Fe3PtB (Pm-3m); r2SCAN; ρ 10.41 g/cm3; ΔE vs. competing phases 325 meV/atom; E_coh 5.13 eV/atom; density of states at the Fermi energy 0.68 per eV per atom
KI (P63/mmc); r2SCAN+rVV10; heat of formation -1.60 eV/atom; vs lab value: KI (NaCl type, Fm-3m): formation enthalpy -327.6 kJ/mol (298 K)
orthorhombic Pb₂PtO₆ (Pnnm); r2SCAN; heat of formation -0.82 eV/atom
tetragonal CaZrNi₂Sb₂ (I4̄2d); PBE; magnetic moment 0.00 μB per atom
tetragonal BaMgSi₂O₆ (I4/mmm), no spin; r2SCAN+rVV10; bulk modulus K 86 GPa
Na3LuSnO5 (C2/m); r2SCAN; heat of formation -2.34 eV/atom
rhombohedral LaBe₂H₇ (R3̄); r2SCAN; heat of formation -0.30 eV/atom
SrMnSb2 (Pnma); r2SCAN; heat of formation -0.77 eV/atom
tetragonal Ni₄Si₇B₂ (P4̄2m); PBE; magnetic moment 0.00 μB per atom
monoclinic MgNbO₃F (Pc); r2SCAN; G 64.2 GPa; Young modulus 165 GPa
tetragonal SiB₂O₅ (I4̄); PBE; theoretical minimum direct band gap 6.06 eV
RbSb (P212121); HSEsol; theoretical VBM–CBM gap 1.10 eV; vs lab value: band gap 0.88 eV
Hg2I3Br (Pmm2), gap: HSE06, wavelength: 589, thickness: 500; an independent-particle absorption spectrum (r2SCAN+D3, shifted to HSE06's gap); theoretical absorption onset relative to the band gap 0.10 eV; variation of the optical absorption onset with polarisation 0.45 eV; linear absorption coefficient at a wavelength of 589 nm 1.52 per μm; theoretical maximum solar cell efficiency for a film 500 nm thick 20.3 %
hexagonal Zr₂Br₃Cl₃ (P6̄2m); r2SCAN+rVV10; V/N 28.9 Å³/atom
monoclinic Ga₂V₃O₈ (C2/m); r2SCAN+U; largest local moment 1.49 μ_B; μ_0M_s 0.00 T; lowest energy among non-FM spin configurations, referenced to FM -2 meV per magnetic atom
CsMgF3 (Pm-3m); r2SCAN; V/N 14.8 Å³/atom
tetragonal TlAuS₂ (P4/mbm); PBEsol; ρ 8.10 g/cm3; density of states at the Fermi energy 0.07 per eV per atom
tetragonal KReO₄ (I4₁/amd); r2SCAN; magnetic moment 0.00 μB per atom
rhombohedral Gd₂Zn₁₇ (R3̄m); r2SCAN; heat of formation -0.28 eV/atom
monoclinic Li₂ScTa₂N₅ (C2/m), start: r²SCAN; GW (G₀W₀@r2SCAN); theoretical VBM–CBM gap 1.20 eV
CsAu2Sb (I41/amd); r2SCAN; theoretical VBM–CBM gap 1.07 eV
Zr3Te4Cl4 (P3m1); HSE06; theoretical VBM–CBM gap 1.01 eV
rhombohedral MgZnO₂ (R3̄m); r2SCAN; V/N 9.5 Å³/atom
L12 Cu3Au (Pm-3m); r2SCAN; heat of formation -0.04 eV/atom; vs lab value: formation enthalpy -26.8 kJ/mol (L12)